PBE+U predicts that CdMn₃Ru₄O₁₂ in Im-3 has a unit cell dimension a of 7.593 angstrom.
PBE predicts that Sc₄InAl₂N₇ in R3m (+0.75% uniaxial strain parallel to [1-100]) has a unit cell dimension a of 3.160 angstrom, a unit-cell parameter c of 53.32 angstrom, a ρ_calc of 4.850 g/cm3, a mean nearest-neighbor separation of 2.191 angstrom, a smallest first-neighbour distance of nitrogen of 2.132 angstrom and a maximum first-shell bond length around nitrogen of 2.312 angstrom.